DFT results

Task: estimate the r2SCAN meta-GGA result for CsCl-type MgAg ((110) plane strained biaxially by +2.4%, remaining dimensions unchanged) (remark: doubtful).
Answer: ΔE vs. the undeformed cell 10.16 meV per atom

Q: What does PET-OMat-S (machine-learned potential) give for platinum ([110]–[001] shear strain: +3.6%)?
A: The ΔE vs. the undeformed cell is 4.838 meV per atom and the tangential stress is 2.645 GPa.

Q: What does LAK give for MgZnTe2 (space group P-4m2) ((001) in-plane biaxial strain of -4.5%)?
A: The ΔE vs. the undeformed cell is 26.68 meV per atom and the average in-plane normal stress (+ tensile, − compressive) is -3.010 GPa.

Q: What does PET-OMAD-S+D3(BJ) (machine-learned potential) give for SrGaGeH (space group P3m1) ((0001) in-plane biaxial strain of +0.5%)?
A: The ΔE vs. the undeformed cell is 0.403 meV per atom and the average in-plane normal stress (+ tensile, − compressive) is 0.720 GPa.

Q: What does DFT (PBEsol) give for KZnSb (space group P-6m2) ((0001) plane strained biaxially by +4.5%, remaining dimensions unchanged)?
A: The ΔE vs. the undeformed cell is 39.02 meV per atom and the average in-plane normal stress (+ tensile, − compressive) is 4.020 GPa.

Task: estimate the RPBE result for diamond (carbon) ((001) in-plane biaxial strain of -0.8%).
Answer: ΔE vs. the undeformed cell 3.267 meV per atom and average in-plane normal stress (+ tensile, − compressive) -9.415 GPa

Task: estimate the PET-OMAD-S+D3(BJ) (machine-learned potential) result for InAlO3 (space group R3m) ((0001) in-plane biaxial strain of -1%).
Answer: ΔE vs. the undeformed cell 2.460 meV per atom and average in-plane normal stress (+ tensile, − compressive) -3.745 GPa

Task: estimate the PET-MAD-S 1.6 (machine-learned potential) result for zinc-blende AlAs (space group F-43m) (-0.8% biaxial strain in the (111) plane).
Answer: ΔE vs. the undeformed cell 1.375 meV per atom and average in-plane normal stress (+ tensile, − compressive) -1.244 GPa

Q: What does DFT (PBEsol) give for GaAlN2 (space group P4/mmm) (-2% uniaxial strain along [001])?
A: The ΔE vs. the undeformed cell is 3.526 meV per atom and the stress along the uniaxial loading direction (positive for tension) is -6.437 GPa.

Q: What does vdW-DF-C09 give for Sr2ZnN2 (space group I4/mmm) (+1.5% biaxial strain in the (001) plane)?
A: The ΔE vs. the undeformed cell is 4.126 meV per atom and the average in-plane normal stress (+ tensile, − compressive) is 2.408 GPa.

Q: What does PW91 give for Mg3ZnO4 (space group P4/mmm) ((001) plane strained biaxially by -2.4%, remaining dimensions unchanged)?
A: The ΔE vs. the undeformed cell is 13.44 meV per atom and the average in-plane normal stress (+ tensile, − compressive) is -10.05 GPa.

Q: What does vdW-DF-cx give for cubic strontium fluoride ((110) in-plane biaxial strain of -0.75%)?
A: The ΔE vs. the undeformed cell is 0.698 meV per atom and the average in-plane normal stress (+ tensile, − compressive) is -0.974 GPa.

Q: What does r2SCAN meta-GGA give for SiGe (space group Pmma) (-1.5% biaxial strain in the (001) plane)?
A: The ΔE vs. the undeformed cell is 5.236 meV per atom and the average in-plane normal stress (+ tensile, − compressive) is -2.577 GPa.

Task: estimate the MACE-MPA-0 (machine-learned potential) result for rock salt scandium antimonide ((110) in-plane biaxial strain of +1%).
Answer: ΔE vs. the undeformed cell 2.013 meV per atom and average in-plane normal stress (+ tensile, − compressive) 1.240 GPa

Task: estimate the SevenNet-0 (machine-learned potential) result for CsCl-type ruthenium aluminide ((001) in-plane biaxial strain of +0.8%).
Answer: ΔE vs. the undeformed cell 1.246 meV per atom and average in-plane normal stress (+ tensile, − compressive) 1.741 GPa

Task: estimate the DFT (PBEsol) result for KLiSe (space group P4/nmm) ((110) in-plane biaxial strain of +0.75%).
Answer: ΔE vs. the undeformed cell 0.270 meV per atom and average in-plane normal stress (+ tensile, − compressive) 0.423 GPa

Q: What does Stillinger-Weber (force field) give for zinc-blende CdS (space group F-43m) (+1.2% biaxial strain in the (001) plane)?
A: The ΔE vs. the undeformed cell is 2.601 meV per atom and the average in-plane normal stress (+ tensile, − compressive) is 1.376 GPa.

Task: estimate the Tersoff (force field) result for zinc oxide ((0001) plane strained biaxially by -1.5%, remaining dimensions unchanged).
Answer: ΔE vs. the undeformed cell 5.607 meV per atom and average in-plane normal stress (+ tensile, − compressive) -5.239 GPa

Task: estimate the PBEsol+D3 result for GaAlP2 (space group P3m1) ((0001) plane strained biaxially by +2%, remaining dimensions unchanged).
Answer: ΔE vs. the undeformed cell 10.45 meV per atom and average in-plane normal stress (+ tensile, − compressive) 3.901 GPa

Q: What does PET-OMat-S (machine-learned potential) give for antifluorite Rb2S (space group Fm-3m) (+1.2% biaxial strain in the (110) plane)?
A: The ΔE vs. the undeformed cell is 1.031 meV per atom and the average in-plane normal stress (+ tensile, − compressive) is 0.328 GPa.

Task: estimate the DFT (PBE) result for GeSiC2 (space group P-4m2) ((100) in-plane biaxial strain of -2%).
Answer: ΔE vs. the undeformed cell 14.40 meV per atom and average in-plane normal stress (+ tensile, − compressive) -10.30 GPa

Task: estimate the DFT (PBEsol) result for AuIn2 (space group Fm-3m) ((001) in-plane biaxial strain of -1%) (remark: doubtful).
Answer: ΔE vs. the undeformed cell 0.895 meV per atom

Q: What does WC give for O3-NaRhO2 (space group R-3m) (-4.5% biaxial strain in the (0001) plane)?
A: The ΔE vs. the undeformed cell is 42.87 meV per atom and the average in-plane normal stress (+ tensile, − compressive) is -14.27 GPa.

Q: What does SevenNet-l3i5 (machine-learned potential) give for titanium nitride (ε_[111] = -1%, uniaxial)?
A: The ΔE vs. the undeformed cell is 0.984 meV per atom and the stress along the uniaxial loading direction (positive for tension) is -3.254 GPa.

Q: What does DFT (PBE) give for 2H-silicon carbide (space group P6_3mc) ((10-10) in-plane biaxial strain of -2.25%)?
A: The ΔE vs. the undeformed cell is 18.88 meV per atom and the average in-plane normal stress (+ tensile, − compressive) is -13.06 GPa.

Q: What does SevenNet-0 (machine-learned potential) give for wurtzite zinc sulphide (ε_[0001] = +2.4%, uniaxial)?
A: The ΔE vs. the undeformed cell is 3.590 meV per atom and the stress along the uniaxial loading direction (positive for tension) is 2.398 GPa.

Task: estimate the PET-OMAD-S (machine-learned potential) result for hexagonal vanadium diboride (ε_[11-20] = -0.75%, uniaxial).
Answer: ΔE vs. the undeformed cell 0.783 meV per atom and stress along the uniaxial loading direction (positive for tension) -4.500 GPa

Task: estimate the DFT (PBEsol) result for LiGa (space group Fd-3m) ((001) in-plane biaxial strain of -2%).
Answer: ΔE vs. the undeformed cell 2.629 meV per atom and average in-plane normal stress (+ tensile, − compressive) -1.597 GPa

Task: estimate the PET-OMat-S (machine-learned potential) result for hcp hafnium (space group P6_3/mmc) ([1-100]–[11-20] shear strain: +6.75%).
Answer: ΔE vs. the undeformed cell 18.59 meV per atom and tangential stress 3.695 GPa

Q: What does DFT-LDA give for Al2AsSb (space group P-4m2) (ε_[001] = +2.4%, uniaxial)?
A: The ΔE vs. the undeformed cell is 2.976 meV per atom and the stress along the uniaxial loading direction (positive for tension) is 1.618 GPa.

Task: estimate the PET-MAD-S 1.6 (machine-learned potential) result for AlB2-type titanium diboride ([1-100] axis strained by +2.4%, remaining dimensions unchanged).
Answer: ΔE vs. the undeformed cell 7.569 meV per atom and stress along the uniaxial loading direction (positive for tension) 11.68 GPa

Q: What does optB88-vdW give for beryllium (space group P6_3/mmc) (ε_[0001] = +2.4%, uniaxial) (remark: doubtful)?
A: The ΔE vs. the undeformed cell is 5.123 meV per atom.